Calculated properties

formula & system & functional & O–Ti–O angle [degrees] \\
\hline
gaseous TiCl2(OMe)2 & name: dichlorodimethoxotitanium & ωB97X-D3(BJ) & 109 \\